DFT results

* GaN, substitutional Mg impurity at the Ga site (Mg_Ga), charge 0, spin 1/2, about C1 symmetry, nucleus: Ga with 4 N at 1.91 to 1.96 Å, 1.91 Å from the atom with the most spin, mean of 2 alike, the higher in isotropic coupling's size of 2 such: DD-PBE0 on HSE06 geometries (remark: may not be the lowest state of this charge; the cell is far too small for this state; the isotropic part lacks core polarization) isotropic ⁶⁹Ga hyperfine coupling a -32.0 MHz, axial ⁶⁹Ga hyperfine coupling b (A∥ = a + 2b) 1.36 MHz
* beta-Ga2O3 in C2/m, No. 12, Ga monovacancy (V_Ga), charge 0, spin 1/2, on the Ga site with 4 O at a mean 1.84 Å, about C1 symmetry, nucleus: Ga with 5 O at 1.87 to 2.08 Å, part of the defect, 3.19 Å from the atom with the most spin: PBEsol on HSE06 geometries (remark: this charge is never the stable one; the isotropic part lacks core polarization) isotropic ⁶⁹Ga hyperfine coupling a -6.88 MHz, axial ⁶⁹Ga hyperfine coupling b (A∥ = a + 2b) 0.37 MHz